compound  case  theory  remark  result
the gas-phase reaction HfCp2Cl2 + cyclo[OSiH2OSiH2] → Hf(OSiH2OSiH2Cl)Cp2Cl  second reactant: a molecular model of a siloxane ring of two Si; surface modeled: silica  ωB97X-D3(BJ)  -  Hf–Cl interatomic distance for the bond that reacts in the first reactant 2.41 Å; MBO of the reacting Hf–Cl bond in reactant 1 1.03; Hf partial charge in the first reactant (Hirshfeld scheme) 0.51 e; R_Si–O (reacting bond in reactant 2) 1.68 Å; Mayer bond order of the second reactant's reacting silicon–oxygen bond 1.06; Hirshfeld stockholder charge on the Si atom where the second reactant reacts 0.5 e
underdense amorphous InGaZnO4 of density 5.24 g/cm³  In atom (neighbours O at 2.10, 2.15, 2.18, 2.27 and 2.33 Å; nearest metal Ga at 2.92 Å; 2.03 Å from the defect) at an O vacancy (charge +1; the missing O was bonded to 2 In and 1 Zn; nearest metals In at 2.0 Å, In at 2.0 Å, Zn at 2.2 Å, Zn at 3.1 Å and Ga at 3.1 Å)  r2SCAN  not checked against measurements; a learned potential made the glass; this method's Ga and In couplings were 30 to 70% too small in two measured radicals; the isotropic part lacks core polarization; this form is never the stable one in HSE06  Fermi contact term for ¹¹⁵In 975 MHz; ¹¹⁵In HFCC (smallest-magnitude principal component) 941 MHz; ¹¹⁵In HFCC (intermediate-magnitude principal component) 943 MHz; A_max(¹¹⁵In) (hyperfine principal value of largest magnitude) 1042 MHz